Calculated properties

Within HSE06, an O atom (bonded to 1 Ga at 1.84 Å and 2 Hf at 2.07 to 2.25 Å; 2.6 Å from the defect's centre; 0.7 Å into the amorphous HfO2 from the interface) at an O vacancy (charge +2; 0.5 Å into the amorphous In3GaZn2O8 from the interface) in a stack of a-HfO₂/a-In₃GaZn₂O₈ stack (remark: one small model of the interface; includes a wider rearrangement of the stack) is found to have a net charge on O from ground-state IAO population analysis of -0.81 e.

An O atom (bonded to 1 Al at 1.86 Å and 2 In at 2.02 to 2.15 Å; 4.6 Å from the defect's centre; 0.6 Å into the amorphous In3GaZn2O8 from the interface) at an O vacancy (charge 0; 1.2 Å into the amorphous Al2O3 from the interface) in a stack of a-Al₂O₃/a-In₃GaZn₂O₈ stack was studied in HSE06 (remark: one small model of the interface), where its net charge on O from ground-state IAO population analysis equals -0.87 e.

An O atom (bonded to 2 Hf at 1.92 to 2.00 Å with an angle of 102°; 3.3 Å from the defect's centre; 1.4 Å into the amorphous HfO2 from the interface) at an O vacancy with added H (charge +1; 1.9 Å into the amorphous HfO2 from the interface) in a stack of monolayer WSe₂ capped with amorphous HfO₂ was studied in HSE06 on HSE06+D3(BJ) geometries (remark: one small model of the interface), where its net charge on O from ground-state IAO population analysis equals -0.74 e.

An O atom (bonded to 1 H at 0.96 Å and 1 Si at 1.64 Å with an angle of 114°; bonded to the added H; 1.7 Å into the amorphous SiO2 from the interface) at interstitial H (charge 0; spin moment 1 μB; 1.8 Å into the amorphous SiO2 from the interface) in a stack of SiO₂ film on (11̄00)-oriented 4H-SiC was studied in HSE06 (remark: one small model of the interface; its carriers may lie in a trap of the stack's own; the H stays a proton, with its electrons on the stack's own atoms), where its net charge on O from ground-state IAO population analysis equals -0.81 e.

Within HSE06 on HSE06+D3(BJ) geometries, an O atom (bonded to 3 Hf at 2.01 to 2.15 Å; 2.4 Å from the defect's centre; 6.5 Å into the amorphous HfO2 from the other interface) at an O vacancy (charge +2; 5.1 Å into the amorphous HfO2 from the interface) in a stack of amorphous HfO2 on monolayer MoS2 (remark: one small model of the interface; includes a wider rearrangement of the stack) is found to have a net charge on O from ground-state IAO population analysis of -0.77 e.

An O atom (bonded to 3 Al at 1.72 to 1.83 Å; 2.3 Å from the defect's centre; 2.6 Å into the amorphous Al2O3 from the interface) at an O vacancy (charge 0; 4.2 Å into the amorphous Al2O3 from the interface) in a stack of a-HfO₂/a-Al₂O₃ stack was studied in HSE06 (remark: one small model of the interface), where its net charge on O from ground-state IAO population analysis equals -0.91 e.

Within HSE06, an O atom (bonded to 2 Zn at 1.87 to 2.12 Å, 1 Ga at 1.90 Å and 1 In at 2.29 Å; 4.5 Å from the defect's centre; 1.4 Å into the amorphous InGaZnO4 from the interface) at an O vacancy (charge +2; 2.4 Å into the amorphous InGaZnO4 from the interface) in a stack of a-HfO₂/a-InGaZnO₄ stack (remark: one small model of the interface; includes a wider rearrangement of the stack; atoms move off their sites) is found to have a net charge on O from ground-state IAO population analysis of -1.04 e.

Within HSE06, an O atom (bonded to 2 Si at 1.61 to 1.65 Å with an angle of 145°; 4.0 Å from the defect's centre; 0.4 Å into the amorphous SiO2 from the interface) at interstitial O (charge 0; 2.0 Å into the Si from the interface) in a stack of SiO2 on Si(110) (remark: one small model of the interface) is found to have a net charge on O from ground-state IAO population analysis of -0.90 e.

Within HSE06 on HSE06+D3(BJ) geometries, an O atom (bonded to 3 Hf at 2.02 to 2.13 Å; 1.8 Å from the defect's centre; 3.3 Å into the amorphous HfO2 from the interface) at an O vacancy (charge +2; 4.2 Å into the amorphous HfO2 from the interface) in a stack of monolayer WS₂ capped with amorphous HfO₂ (remark: one small model of the interface) is found to have a net charge on O from ground-state IAO population analysis of -0.76 e.

An O atom (bonded to 1 H at 1.00 Å and 3 Ga at 1.95 to 2.12 Å; bonded to the added H; 4.1 Å into the amorphous InGaZnO4 from the interface) at N on O's site with added H (charge +6; 3.7 Å into the amorphous InGaZnO4 from the interface) in a stack of a-Al₂O₃/a-InGaZnO₄ stack was studied in HSE06 (remark: one small model of the interface; includes a wider rearrangement of the stack; an unsure alignment; atoms move off their sites), where its net charge on O from ground-state IAO population analysis equals -0.69 e.

An O atom (bonded to 3 Zn at 1.97 to 2.06 Å and 1 In at 2.07 Å; 4.4 Å from the defect's centre; 2.8 Å into the amorphous InGaZn4O7 from the interface) at an O vacancy (charge +2; 0.6 Å into the amorphous InGaZn4O7 from the interface) in a stack of a-HfO₂/a-InGaZn₄O₇ stack was studied in HSE06 (remark: one small model of the interface; includes a wider rearrangement of the stack), where its net charge on O from ground-state IAO population analysis equals -1.20 e.

An O atom (bonded to 2 Si at 1.61 to 1.66 Å with an angle of 122°; 4.2 Å from the defect's centre; 1.6 Å into the amorphous SiO2 from the interface) at an O vacancy (charge +2; 0.4 Å into the orthorhombic Hf0.5Zr0.5O2 from the interface) in a stack of orthorhombic Hf₀.₅Zr₀.₅O₂(100)/amorphous SiO₂ stack was studied in HSE06 (remark: one small model of the interface; the alloy is an ordered stand-in), where its net charge on O from ground-state IAO population analysis equals -0.90 e.

An O atom (bonded to 4 Hf at 2.17 to 2.22 Å; 3.2 Å from the defect's centre; 2.6 Å into the monoclinic HfO2 from the interface) at an O vacancy (charge +1; spin moment 1 μB; 0.8 Å into the monoclinic HfO2 from the interface) in a stack of layer of (001)-oriented m-HfO₂ with an amorphous SiO₂ underlayer was studied in HSE06 (remark: one small model of the interface), where its net charge on O from ground-state IAO population analysis equals -0.80 e.

Within HSE06, an O atom (bonded to 4 In at 2.08 to 2.31 Å; 2.1 Å from the defect's centre; 3.2 Å into the amorphous In2O3 from the interface) at an O vacancy (charge +2; 1.3 Å into the amorphous In2O3 from the interface) in a stack of a-HfO₂/a-In₂O₃ stack (remark: one small model of the interface; includes a wider rearrangement of the stack) is found to have a net charge on O from ground-state IAO population analysis of -0.82 e.

Within HSE06, an O atom (bonded to 2 Hf at 1.85 to 2.07 Å with an angle of 126°; 4.2 Å from the defect's centre; 2.5 Å into the amorphous HfO2 from the interface) at an O vacancy (charge +2; 3.2 Å into the amorphous HfO2 from the interface) in a stack of HfO₂/Si(001) interface (remark: one small model of the interface) is found to have a net charge on O from ground-state IAO population analysis of -0.69 e.